Calculated properties

LAK on r2SCAN geometries run on low-density amorphous structure of InGaZnO4 at 5.53 grams per cubic centimetre, O atom (bonded to 2 In, 1 Ga and 1 Zn at 1.82 to 2.49 Å), defect-free, melt-quenched sample 2 (remark: such values missed their lab check; a learned potential made the glass) finished: ¹⁷O quadrupolar coupling constant C_Q = 2.71 MHz
HSE06 on r2SCAN geometries run on amorphous In-Ga-Zn-O (In:Ga:Zn = 3:1:2), O atom (bonded to 1 In, 1 Ga and 2 Zn at 1.87 to 2.17 Å), defect-free, melt-quenched sample 1 (remark: such values missed their lab check; a learned potential made the glass) finished: ¹⁷O quadrupolar coupling constant C_Q = -3.17 MHz
LAK on r2SCAN geometries run on amorphous In-Ga-Zn oxide (In:Ga:Zn = 4:2:3), O atom (bonded to 2 In and 1 Ga; 2.78 Å from the defect) at an O vacancy holding one H (charge +1; as H on metal; the missing O was bonded to 3 In and 1 Zn; nearest metals In at 1.9 Å, Zn at 2.0 Å, In at 2.5 Å, In at 3.1 Å and Zn at 3.5 Å) (remark: such values missed their lab check; a learned potential made the glass) finished: ¹⁷O quadrupolar coupling constant C_Q = 3.72 MHz
r2SCAN run on amorphous In-Ga-Zn-O (In:Ga:Zn = 2:1:1), O atom (bonded to 3 In and 1 Zn at 2.00 to 2.44 Å), defect-free, melt-quenched sample 4 (remark: such values missed their lab check; a learned potential made the glass) finished: ¹⁷O quadrupolar coupling constant C_Q = -2.55 MHz, EFG asymmetry parameter η = 0.46
HSE06 on r2SCAN geometries run on amorphous indium gallium oxide with an atomic In:Ga ratio of 1:5, O atom (bonded to 3 Ga; 2.58 Å from the defect) at an O vacancy (charge +2; the missing O was bonded to 3 Ga; nearest metals Ga at 2.0 Å, Ga at 2.1 Å, Ga at 2.5 Å, In at 3.0 Å and Ga at 3.3 Å) (remark: such values missed their lab check; a learned potential made the glass) finished: ¹⁷O quadrupolar coupling constant C_Q = 7.22 MHz
r2SCAN run on amorphous In-Ga-Zn-O (In:Ga:Zn = 1:3:6), O atom (bonded to 2 In and 2 Zn; to 2 In and 1 Zn without the defect; 3.67 Å from the defect) at an O vacancy holding one H (charge -1; as H on metal; the missing O was bonded to 1 In, 1 Ga and 1 Zn; nearest metals Ga at 2.1 Å, Zn at 2.3 Å, Zn at 3.1 Å, In at 3.4 Å and Zn at 3.5 Å) (remark: such values missed their lab check; a learned potential made the glass; it may ionize in a larger cell; metals trap two of the electrons, and in HSE06 such forms are almost never as stable as charge +1; the sign means little, as η is near 1) finished: ¹⁷O quadrupolar coupling constant C_Q = -2.26 MHz, EFG asymmetry parameter η = 0.93
r2SCAN run on amorphous In-Ga-Zn-O (In:Ga:Zn = 3:1:1), O atom (bonded to 4 In; 3.15 Å from the defect) at interstitial H (charge +1; as a hydroxyl; nearest metals In at 2.5 Å, Ga at 2.6 Å, In at 2.7 Å, In at 2.7 Å and In at 2.8 Å) (remark: such values missed their lab check; a learned potential made the glass) finished: ¹⁷O quadrupolar coupling constant C_Q = 2.40 MHz, EFG asymmetry parameter η = 0.62